First-principles data

DD-r2SCANH+SOC gives Fr6H2BrF3 in Cm a calculated electronic band gap of 5.1 eV. r2SCAN gives the (100) surface plane of Pb3Sn2S5 in C2/m (10.6 Å thick) a calculated electronic band gap of 0.4 eV.